near-interface O vacancy in a-Al2O3/β-Ga2O3(-201), 6.0 Å into the β-Ga2O3 from interface 2, at a site bonded to 4 Ga / HSE (remark: one site in one model) / net spin moment (charge state 0): 0.00 μB / shortest distance across the vacancy, Ga-Ga (charge state 0): 2.84 Å
interstitial H near the a-Hf0.5Zr0.5O2/a-SiO2 interface, z = 1.3 Å into a-SiO2 (z = 0 at interface 1), nearest bonded atoms 1 O at q = +1 and 1 Si at q = -1 / HSE (remark: one site in one model; its depth differs with its charge) / net spin moment (charge state -1): 0.00 μB / length of the H atom's shortest bond, to Si (charge state -1): 1.434 Å / intrinsic atomic orbital (IAO) charge of the H atom (charge state -1): -0.15 e